First-principles data

Crystal & Space group & Theory & Result \\
\hline
CoAg$_7$F$_{12}$ & #2 & r2SCAN+U & field gradient Vzz (Co) 19.3 ×10²¹ V/m²; field gradient's asymmetry (Co) 0.36; quadrupole coupling size (Co) 196 MHz; highest NQR line (Co) 41.5 MHz \\
WTi$_3$B$_4$ & #6 & DFT (r2SCAN) & nearest neighbours (B–B) 1.82 Å; nearest neighbours (Ti–B) 2.32 Å; nearest neighbours (W–B) 2.32 Å \\